First-principles data

When AuPd8Fe2 (C2/m) is calculated with EAM (force field), the Hill shear modulus is 49.92 GPa, the Young's modulus E in the Hill approximation is 137.7 GPa, the isotropic Poisson ratio (VRH) is 0.379, the longitudinal wave velocity of the polycrystalline aggregate is 4.584 km/s, the aggregate shear-wave velocity VS is 2.025 km/s and the θD from the mean sound velocity is 279.8 K.
When V substituting for Si in Li2CdSiS4 (I-4) (1 in 4) is calculated with hybrid DFT (HSE06) (remark: doubtful: it includes the strain energy of another functional's geometry), the substitution energy E_sub is -0.07 eV.
We ran DFT (LDA) on VTi3C2Sb2(11-20) (P3m1) (slab thickness = 4.8 Å) and found that its DOS near EF (about ±0.2 eV) is 0.651 states/eV per atom.
We ran DFT (r2SCAN) on Al3Au3La(100) (Pmmn) (slab thickness = 8.8 Å) and found that its DOS near EF (about ±0.2 eV) is 0.432 states/eV per atom.
When a neutral Fe-site vacancy (next to 6 Fe and 2 Ni) in NiCo2Fe5 (Pm) (supercell size: 32 atoms, reference: pure elements) is calculated with hybrid DFT (HSE06) (remark: doubtful: it includes the strain energy of another functional's geometry), the E_form is 1.26 eV.
When the (110) surface of KTlSe3 (Cmc21) (18.0 Å film) is calculated with WC (remark: doubtful: it includes the strain energy of another functional's geometry), the surface formation energy is 0.25 J/m2.
When a neutral Pd-on-Si antisite in Mg2Pd3Si (R-3m) (24-atom cell, from the pure elements) is calculated with vdW-DF3-opt1 (remark: doubtful: it includes the strain energy of another functional's geometry), the E_form is 1.76 eV.
We ran DFT (LDA) on GeSiO4 (P-421m) and found that its calculated electronic band gap is 3.04 eV.
When Ga2SbS4 (I4/m) is calculated with MACE-MPA-0 (machine-learned potential), the lowest zone-centre optic mode frequency (negative when imaginary) is -33.64 1/cm.
When As-site Bi (next to 4 Ga) in Ga4BAs5 (I-4) (substituted fraction x = 1/15) is calculated with DD-r²SCANH, the calculated maximum bandgap in the neighbourhood of the Fermi energy is 1.478 eV and the calculated energy of the lowest unoccupied state relative to the highest occupied state is 1.478 eV.
When Al4CuMo(101) (P4/mmm) (slab thickness = 10.1 Å) is calculated with DFT (r2SCAN), the mean nearest-neighbour (NN) spacing is 2.478 Å, the film thickness measured between the outermost atomic centers is 8.161 Å and the shortest interatomic distance d_min is 2.413 Å.
When a neutral S-site vacancy (next to 3 Zr) in MoZrS2Te2 (P3m1) (supercell size: 24 atoms, reference: pure elements) is calculated with rVV10, the E_form is 3.33 eV.
We ran WC on RhIrBaSi2(100) (I-4m2) (slab thickness = 6.1 Å) and found that its vacuum work function is 3.48 eV.
We ran DFT (PBEsol) on Sn2Nb3TaO12 (P1) and found that its directional harmonic mean hole mass ⟨1/mh*⟩⁻¹ is 0.934 mₑ, its highest zone-center phonon frequency of the computed cell is 884.8 1/cm and its ΔE_mix vs. C2/c Ta2SnO6 and C2/c Nb2SnO6 is 0.088 meV per atom.
We ran DFT (r2SCAN) on HgCd2STe2 (I-4m2) and found that its compression modulus is 46 GPa.
We ran HISS on Sb substituting for Se in TiSnS3Se (Imm2) (1 in 6) and found that its DOS near EF (about ±0.4 eV) is 0.126 states/eV per atom.